{"formula": "hydroxylated β-Ga2O3(010), with 5.8 terminal OH and 5.8 bridging OH per nm²", "case": "surface Ga atom (bonded to 4 O, and to 2 O of the adsorbate; 1.9 Å below the adsorbate-free surface's top heavy atom) beside the adsorbed product of the step OH* + AcOH → OAc* + H2O, coverage 0.73 per nm²", "xc": "r2SCAN+rVV10", "remark": "the product may have lower forms", "length of the shortest gallium–oxygen bond [angstrom]": 1.91, "longest Ga–O bond [angstrom]": 1.99, "shortest Ga(surface)–O(adsorbate) bond length [angstrom]": 2.04, "maximum Ga–O bond distance to the adsorbate [angstrom]": 2.09}